Computed values

| Compound | Space group | Case | Method | Remark | Density of states within about 0.4 eV of the Fermi energy [states/eV per atom] |
|---|---|---|---|---|---|
| Nb4Ba3O12 | Im-3m | calcium-on-barium substitution (CaBa), 1 in 6 | DFT-HSE06 | doubtful | 0.149 |